Calculated properties

With LAK + Landauer transport, we obtain for the C-decorated Σ13 [-111](431) symmetrical tilt boundary in fcc copper (at interstitial sites, 1.02 atoms nm⁻² of solute) (remark: the same calculation in r2SCAN missed its lab check on pure metals' clean boundaries; the solute changed the boundary's structure; may not be converged) a solute-induced increase in specific grain boundary resistance of 0.119 fΩ m², a RA of 0.266 fΩ m², an average electron reflection coefficient of 23.5 % and a conductance per area from the Landauer formula of 0.8835 ×10¹⁵ S/m².
With LAK on r2SCAN geometries, we obtain for an O atom (bonded to 3 In and 1 Zn; 3.23 Å from the defect) at an O vacancy (charge 0; the missing O was bonded to 2 In and 2 Zn; nearest metals Zn at 1.7 Å, In at 1.8 Å, In at 2.1 Å, Zn at 2.9 Å and Zn at 3.5 Å) in amorphous indium-zinc oxide (1:2 In:Zn) (remark: such values missed their lab check; a learned potential made the glass; it may ionize in a larger cell; the sign means little, as η is near 1) a ¹⁷O quadrupolar coupling constant C_Q of 2.32 MHz.